Simulation summary

formula  space group  system  functional  remark  result
4H-SiC  -  magnesium-phosphorus pair (Mg_Si–P_C), 4H polytype, charge +2, spin 3/2, on the quasi-cubic site of C and the quasi-cubic site of Si, about C3v symmetry, nucleus: P with 3 Si at 2.17 Å and 1 Mg at 2.39 Å, part of the defect, 3.18 Å from the atom with the most spin  r2SCAN on HSE06 geometries  -  Voronoi spin population of the atom 0.202 electrons
gas-phase dissociative electron attachment e⁻ + Y(NH2)(NMe2)2 → Y(NH2)(NMe2) + NMe2⁻  -  -  B2GP-PLYP-D3(BJ)//ωB97X-D3(BJ)  not checked against measurements  Eth (thermochemical, 0 K) 3.14 eV
amorphous indium tungsten oxide (In:W = 5:1 in atomic ratio) with interstitial hydrogen  -  model 1 (165 atoms/cell)  HSE06  a learned potential made the glass; not checked against measurements; the RPA puts such levels lower in energy  level depth EC − ε(+1/-1) with each charge at its own most stable site (charge -1 limited to the hydride form) -0.69 eV; EC − ε(+1/-1) with each charge state at its lowest-energy site -0.21 eV
S diffusion along the Σ17 (410)[001] symmetric tilt grain boundary in fcc Cu  -  -  PBEsol  the same calculation in r2SCAN missed its lab check  migration energy of the substitutional sulfur–copper vacancy complex along [001] 0.84 eV; migration energy of the substitutional sulfur–copper vacancy complex along [14̄0] 1.37 eV; Em(S_i) along [001], interstitial or interstitialcy 0.47 eV
TiN(111) with a complete NH monolayer at the would-be N positions  -  B atom (bonded to 3 F, and to N of the surface) of intact adsorbed BF3, θ = 1.08 nm⁻²  r2SCAN ΔSCF on r2SCAN+rVV10 geometries  its lab check passed, but had no case like this; an idealized termination  EB(B 1s) (EF = 0, calibrated to one experimental line) 193.29 eV
NbC  Fm-3m  Ca migration by the vacancy mechanism, on Nb's site, paired with a vacancy of Nb  RPBE on r2SCAN geometries  not checked against measurements; the ideal crystal is unstable in this method  Eb(solute–vacancy), with Eb > 0 for attraction -0.07 eV
bare W(110)  -  band of the antisymmetric C-H stretch of CH2 bonded to C and Ru (2 modes per cell) at the reacting site after the step Ru(dmbd)(CO)3 → Ru(dmbd)(CO)2* + CO* (dmbd = 2,3-dimethylbutadiene), 1.1 nm² cell  PBEsol  not checked against measurements; the product may have lower forms  infrared intensity per cell for polarization perpendicular to the surface 0.3 km/mol
Ni(tmeda)(C₂H₅)Cl* + H* → Ni(tmeda)Cl* + C₂H₆* on Ni(111)  -  tmeda: tetramethylethylenediamine  harmonic transition-state theory on RPBE//rev-vdW-DF2  the barrier may be far too high, as the path may not begin at the reactant's lowest pose; only an estimate, as no saddle converged; further bonds break past the saddle  log10 of the forward rate constant in site⁻¹ s⁻¹ at 200 °C and unit coverages 10.2; log10 of the forward rate constant in site⁻¹ s⁻¹ at 300 °C and unit coverages 10.8; log10 of the forward rate constant in site⁻¹ s⁻¹ at 400 °C and unit coverages 11.2; log10 of the reverse rate constant in s⁻¹ at 300 °C, per site at unit coverages -4.6
Ge  Fd3̄m, No. 227  chlorine interstitial at the Lomer edge dislocation, Burgers vector 1/2⟨110⟩, line along ⟨110⟩, glide plane (001), core structure: 5/7 ring, one defect per 16.1 Å of line  dielectric-dependent r2SCAN hybrid on r2SCAN geometries  the same calculation in r2SCAN missed its lab check in Si; an electronic state is unsure; the crystal between the cell's cores is strongly sheared  binding energy to the dislocation in charge state +1 (positive = attractive) 2.37 eV
low-density a-InGaZnO₄ (ρ = 4.75 g/cm³)  -  In atom (with a share of the trapped electrons; neighbours O at 2.12, 2.13, 2.25, 2.28 and 2.37 Å; nearest metal In at 2.80 Å; 2.38 Å from the defect) at an O vacancy with one H 3.0 Å away (charge -1; as H on metal; the missing O was bonded to 2 In and 1 Zn; the metals nearest to the vacant site are In at 1.4 Å, In at 2.4 Å, Zn at 2.6 Å, Ga at 3.1 Å and In at 3.7 Å)  HSE06 ΔSCF on r2SCAN geometries  not checked against measurements; a learned potential made the glass; metals trap two of the electrons, and in HSE06 such forms are almost never as stable as charge +1; without the cell's charged background, about 0.2 eV higher per unit of positive charge  XPS chemical shift ΔEb of the In 3d level relative to its mean in the defect-free film -0.35 eV
gaseous trimethylantimony (SbMe3)  -  C atom (bonded to 3 H and Sb; one of 3 alike), single molecule in vacuum  all-electron r2SCAN ΔSCF on r2SCAN+rVV10 geometries  its lab check passed, but lacked some of these elements  C 1s core-level shift with respect to C bound to 4 H atoms in gaseous CH₄ -1.07 eV
Zr(NMe2)4 adsorbed on GaN(0001), with NH2 on three in four of the top Ga atoms and NH3 on the rest  -  coverage 0.95 × 10¹⁴ cm⁻², molecular state  ωB97M-V//r2SCAN+rVV10  not checked against measurements; the slab has an unscreened polarization field  adsorbate binding energy Eb (more negative = stronger binding) -0.90 eV